First-principles data

Formula	Case	Theory	Remark	Reaction energy ΔE for converting the hydride to OH beside two trapped electrons in the -1 charge state [eV]
H_i in a-In-Sn-Zn-O (In:Sn:Zn = 3:1:2)	mean of the values at the individual sites	HSE06 (relaxed in HSE06)	a learned potential made the glass; not checked against measurements; some of its traps are shallow in r2SCAN, and may ionise in a larger cell	-0.63